Q: What does r2SCAN molecular dynamics give for the recoil ejection of H2O from the surface of (101) surface of α-cristobalite SiO2 bearing 4.9 single silanols per nm², with 1.2 HCl per nm² added (recoil: 7.274 eV to whole H2O, direction: outward normal, surface attachment: 1 O-Si bond, depth of group's O below highest atom: 1.40 Å, cell: 1.63 nm², temperature: 0 K, one trajectory) (remark: may be off, as the trajectory didn't conserve energy well)?
A: The kinetic energy of H2O along the surface normal at t = 6.38 fs is 5.07 eV, the kinetic energy of H2O along the surface normal at t = 13.99 fs is 2.86 eV, the kinetic energy of H2O along the surface normal at t = 24.44 fs is 1.53 eV, the kinetic energy of H2O along the surface normal at t = 39.95 fs is 0.87 eV, the kinetic energy of H2O along the surface normal at t = 56.24 fs is 0.65 eV and the kinetic energy of H2O along the surface normal at t = 76.67 fs is 0.52 eV.